Simulation summary

Formula  Case  Theory  Remark  Result
initially bare a-HfO$_{2}$ with 10.0 HF adsorbed per nm²  1.20 nm² surface cell  r²SCAN+rVV10  a rebuilt layer, which a real surface needn't reach; one patch of a glass that a learned potential made  Q$_{Bader}$ (mean, before modification) of surface O that ends up bonded to 1 added H -1.32 e; ⟨q$_{Bader}$⟩ after modification, surface O coordinated by 1 added H -1.29 e; avg. O-Hf back bond length, surface before modification, intact bonds, surface O with 1 added H 2.081 Å; average length of the unbroken O–Hf back bonds after surface modification, for surface O atoms with 1 added H attached 2.188 Å
initially bare bixbyite In2O3(111), after adsorbing 2.3 H per nm²  1.78 nm² cell  r²SCAN+rVV10  electrons probably enter the slab's conduction band, so it's sensitive to the cell and method  Q$_{Bader}$ (mean, before modification) of surface O that ends up bonded to 1 added H -1.24 e; ⟨q$_{Bader}$⟩ after modification, surface O coordinated by 1 added H -1.26 e; avg. O-In back bond length, surface before modification, intact bonds, surface O with 1 added H 2.136 Å; average length of the unbroken O–In back bonds after surface modification, for surface O atoms with 1 added H attached 2.313 Å
hydroxylated m-ZrO$_{2}$($\bar{1}$11) (4.5 bridging OH/nm²) after adsorption of 6.0 HF/nm²  1.33 nm² surface cell  r²SCAN+rVV10  a rebuilt layer, which a real surface needn't reach  Q$_{Bader}$ (mean, before modification) of surface Zr that ends up bonded to 2 added F 2.67 e; ⟨q$_{Bader}$⟩ after modification, surface Zr coordinated by 2 added F 2.72 e; avg. Zr-O back bond length, surface before modification, intact bonds, surface Zr with 2 added F 2.155 Å; average length of the unbroken Zr–O back bonds after surface modification, for surface Zr atoms with 2 added F attached 2.151 Å
H-adsorbed Ir(111) (θ = 11.8 H/nm², initially adsorbate-free surface)  0.76 nm² surface cell  r²SCAN+rVV10  -  Q$_{Bader}$ (mean, before modification) of surface Ir that ends up bonded to 1 added H -0.07 e; ⟨q$_{Bader}$⟩ after modification, surface Ir coordinated by 1 added H 0.02 e; average initial length of the Ir–Ir back bonds left unbroken by the modification, for surface Ir atoms that bond to 1 added H 2.699 Å; mean interatomic distance along intact Ir–Ir back bonds in the modified surface, for surface Ir binding 1 added H 2.699 Å